Within r2SCAN+rVV10//rev-vdW-DF2, the reaction cyclo[C(C)CCCCHCH]* → CC(C)CHCHCC* on Ru(10-15) (remark: the same calculation in rev-vdW-DF2 missed its lab check) is found to have an activation barrier from the adsorbed reactant of 0.88 eV.